Crystal, Space group, Theory, Result
DyFe₃(BO₃)₄, P3₁21, r2SCAN+U, hole mass (in the ab plane) 4.1 m_e; hole mass (along c) 5.8 m_e
Co₂₁Ga₂B₆, Fm-3m, r²SCAN, magnetisation 1.08 T; spin polarisation at Fermi level -59 %
CoNi₂AgN, P4/mmm, r2SCAN with spin–orbit coupling, magnetic anisotropy constant 3.02 MJ/m³; magnetic anisotropy energy 1.0 meV per magnetic atom; magnetic anisotropy field 16 T; magnetic hardness parameter 4.02; bound on the energy product 47 kJ/m³; spin magnetisation 0.48 T
C₁₀H₆N₈, P2₁/c, r2SCAN+rVV10, mean Bader charge (C) 0.68 e; mean Bader charge (H) 0.10 e; mean Bader charge (N) -0.92 e
RhV₃S₆, P-1, r²SCAN, volume 16.7 Å³ per atom
RhP, Pnma, r²SCAN, plasma frequency 3.27 eV; rms Fermi velocity 3.67 ×10⁵ m/s; resistivity times mean free path 19.6 ×10⁻¹⁶ Ω m²; lowest plasma frequency 2.65 eV; highest plasma frequency 3.84 eV; resistivity times mean free path along best axis 15.1 ×10⁻¹⁶ Ω m²
YNi₃AlB, P6/mmm, r²SCAN, permittivity at 633 nm (ε1) -2.0; permittivity at 633 nm (ε2) 14
Sr₂CaSnSe₄, P2/m, r2SCAN+rVV10, electron mass (along b) 0.32 m_e; electron mass (at 5° from [101]) 0.38 m_e; electron mass (at 6° from [10−1]) 0.73 m_e
RbTl₄Br₂Cl₃, Immm, r2SCAN+rVV10, field gradient Vzz (Rb) -0.162 ×10²¹ V/m²; field gradient's asymmetry (Rb) 0.53; quadrupole coupling size (Rb) 0.522 MHz; highest NQR line (Rb) 0.273 MHz; field gradient Vzz (Br) 0.62 ×10²¹ V/m²; field gradient's asymmetry (Br) 0.75
Tl₅Os₂Br₁₂, P-1, r²SCAN, mean spins with what they induce (Os) 0.10 μB
Rb2ZrS3, Cmcm, r2SCAN+rVV10, electron density of states mass 1.4 m_e; effective density of conduction states at 300 K 4.1e+19 per cm³; distance to the next conduction band 0.97 eV; hole mass 0.83 m_e; hole density of states mass 1.7 m_e; effective density of valence states at 300 K 5.8e+19 per cm³
Sm₂As₄O₉, P-1, r²SCAN, electron effective mass 2.00 electron masses